Lu3AlO6 (R-3) | r2SCAN meta-GGA | lattice thermal conductivity in its best direction at 300 K by the Boltzmann equation in r2SCAN 11.95 W/(m K)
MgHg2Te3 (Cc) | r2SCAN meta-GGA | lattice thermal conductivity in its best direction at 300 K by the Boltzmann equation in r2SCAN 0.60 W/(m K)